Compound & Symmetry & System & Method & Surface energy [J/m²] \\
\hline
YCo$_{3}$Ni$_{2}$ & Cmmm, No. 65 & (1 3 0) surface plane & DFT (r2SCAN) & 1.97 \\